First-principles data

| Formula | Symmetry | Theory | Result |
|---|---|---|---|
| C15 CaNi$_{2}$ | - | r2SCAN | nearest neighbours (Ni–Ni) 2.52 Å; nearest neighbours (Ca–Ni) 2.95 Å |
| NiRhGe | Pnma, No. 62 | r2SCAN | nearest neighbours (Ni–Ge) 2.33 Å; nearest neighbours (Rh–Ge) 2.50 Å |
| CaSn$_{2}$S$_{5}$ | Pmmn, No. 59 | r2SCAN+rVV10 | nearest neighbours (Sn–S) 2.32 Å; nearest neighbours (Ca–S) 2.82 Å |
| LiBaGdS$_{3}$ | Cmcm, No. 63 | r2SCAN | nearest neighbours (Li–S) 2.38 Å; nearest neighbours (Gd–S) 2.75 Å; nearest neighbours (Ba–S) 3.17 Å |
| CaAu$_{4}$In$_{5}$ | C2/m, No. 12 | r2SCAN | nearest neighbours (Au–In) 2.74 Å; nearest neighbours (Ca–Au) 3.00 Å |
| Li$_{3}$Sc$_{3}$GeSe$_{8}$ | R$\bar{3}$m, No. 166 | r2SCAN | nearest neighbours (Ge–Se) 2.60 Å; nearest neighbours (Sc–Se) 2.69 Å; nearest neighbours (Li–Se) 2.76 Å |
| Ag$_{2}$GeSbS$_{4}$ | Pmn2$_{1}$, No. 31 | r2SCAN | nearest neighbours (Ge–S) 2.20 Å; nearest neighbours (Sb–S) 2.51 Å; nearest neighbours (Ag–S) 2.54 Å |
| Pr$_{5}$Si$_{2}$O$_{8}$(SeO$_{3}$)$_{3}$F | P$\bar{1}$, No. 2 | r2SCAN | nearest neighbours (Si–O) 1.62 Å; nearest neighbours (Se–O) 1.67 Å; nearest neighbours (Pr–F) 2.33 Å; nearest neighbours (Pr–O) 2.36 Å |